Computed values

PBE run on TeSe5 [P1] finished: mean Se–neighbor distance (2 nearest neighbors) = 2.455 Å